First-principles data

PBEsol gives CaGa₃Ge (Cm) (remark: without LO-TO splitting) a top optical phonon of 237 cm-1.
r²SCAN+SOC gives Ti2CuB2 (Cmmm) a volume of 10.8 Å³/atom.
HSE06 predicts that WSi (P4/nmm) has a volume of 13.9 Å³/atom.
HSE06 predicts that CsRbLi3I5 (Cm) has a lattice constant a of 16.47 Å, a lattice constant b of 4.698 Å, a lattice constant c of 11.06 Å, a density of 3.761 g/cm³, a mean distance to the nearest neighbour of 2.979 Å and a β of the conventional cell of 115.6 °.
r²SCAN predicts that ordered Hf₀.₅Ti₀.₅In₀.₅Al₀.₅ (P4mm) has a lattice constant a of 2.973 Å, a lattice constant c of 8.482 Å, a density of 8.153 g/cm³ and a mean distance to the nearest neighbour of 2.880 Å.
r²SCAN predicts that ordered Mg₀.₅Zn₀.₅SnAs₂ (Pc) has a hole mass (harmonic mean over directions) of 0.168 m_e.
HSE06 gives Ba₂VO₄ (I4/mmm) ((100)-plane biaxial strain: +1%) a volume of 15.3 Å³/atom.
TM predicts that CaSc₂Au₃ (P4/mmm) has a density of states within about 0.2 eV of the Fermi level of 0.679 states/eV per atom.